formula; space group; case; method; work function [eV]
Al5NiPd4 (110); P4/mmm; d_slab = 6.3 Å; BEEF-vdW; 4.9
Sc5CO5 (100); C2/m; d_slab = 14.2 Å; PBEsol; 2.2